DFT-PBEsol gives NiPtGeO6 [Cm] (remark: doubtful: it includes the strain energy of another functional's geometry) a ΔH_mix relative to Ni2GeO6 (C2/m) and Pt2GeO6 (C2/m) of 9.687 meV atom⁻¹.